{"compound": "YScSi2O7", "space_group": "C2", "system": "under uniaxial strain of +1% in the [100] direction", "method": "DFT-PBEsol", "d_max from Sc to its first coordination shell [Å]": 2.137, "mean transverse normal strain [%]": -0.351}
{"compound": "ScPb2TaO6", "space_group": "Pmm2", "system": "biaxial ε_∥ = -1%, (001) plane", "method": "DFT-PBEsol", "d_max from Sc to its first coordination shell [Å]": 2.236, "strain along the (001) plane normal [%]": 1.448}